{"compound": "bare Cu(110)", "system": "surface Cu atom (bonded to 7 Cu, and to O of the adsorbate; level with the adsorbate-free surface's top heavy atom; one of 3 alike) beside the adsorbed product of the step MoO2Cl2 → MoO2Cl* + Cl*, coverage 0.93 per nm²", "method": "r2SCAN+rVV10", "remark": "not fully relaxed in its magnetic state; the product may have lower forms", "shortest Cu-Cu bond distance [Å]": 2.43, "d_max(Cu–Cu) [Å]": 2.60, "Cu(surface)-O(adsorbate) bond distance [Å]": 2.02}